With rev-vdW-DF2, we obtain for an ordered monolayer of the phosphonic acid C18H39O3P (R-PO(OH)2 → RPO3H* + ½ H2, R = octadecyl) on clean Ni(111) (1-molecule cell, 3.21 molecules/nm²) (remark: not checked against measurements; uncertain by about 0.2 μB) an adsorbate-induced shift in the spin moment of the FM slab of 0.3 μB per molecule.